Calculated properties

Q: What does r2SCAN meta-GGA give for AgCrTiS4 in P2/m, No. 10?
A: The first-order pressure coefficient of the electronic gap is -34.6 meV/GPa, the theoretical band-gap deformation potential dE_g/d ln V is 2.00 eV, the theoretical dE_g^dir/d ln V is 2.05 eV, the relative change in magnetic moment per unit volumetric strain, (dM/M)/(dV/V) is 0.20 and the B is 57.8 GPa.

Task: estimate the r2SCAN+rVV10 result for C4H14Cl2NO8Sm in P21.
Answer: average QTAIM charge of N -1.13 e, average QTAIM charge of H 0.48 e, average QTAIM charge of Sm 2.38 e, average QTAIM charge of C 0.95 e, average QTAIM charge of O -1.28 e and average QTAIM charge of Cl -0.75 e

Q: What does r2SCAN meta-GGA give for CaCu2AlSi in Imm2, No. 44?
A: The Ca 3d partial density of states at the Fermi level per eV per Ca atom is 0.38, the Cu 3d partial density of states at the Fermi level per eV per Cu atom is 0.11, the Al 3p partial density of states at the Fermi level per eV per Al atom is 0.32 and the Si 3p partial density of states at the Fermi level per eV per Si atom is 0.46.

Q: What does r2SCAN+rVV10 give for Na3IBr6 in P21/c, No. 14?
A: The EFG tensor eigenvalue Vzz for I is -156 ×10²¹ V/m², the quadrupole asymmetry parameter for iodine is 0.10, the modulus of the iodine nuclear quadrupole coupling e²Qq/h is 2594 MHz and the highest pure quadrupole resonance frequency of iodine is 777 MHz.

Q: What does r2SCAN meta-GGA give for CaRhZn4 in F-43m?
A: The absorptive part of the interband relative permittivity at 3 eV is 11 and the absorptive part of the interband relative permittivity at 5 eV is 9.4.

Q: What does r2SCAN+U give for Ca2FeVO6 in P21/c, No. 14?
A: The formation energy from the elements is -2.68 eV/atom.

Task: estimate the r2SCAN meta-GGA result for Tl2PbP2O7 in R32, No. 155.
Answer: theoretical energy gap 2.99 eV

Q: What does r2SCAN+U shifted to the HSE06 gap give for Li2RaMnV2O8 in P-3, No. 147?
A: The n(0) is 2.02, the high-frequency relative permittivity is 4.07, the real refractive index (589 nm) is 2.08, the long-wavelength birefringence is 0.010, the birefringence at 589 nm is 0.016 and the Abbe's number is 21.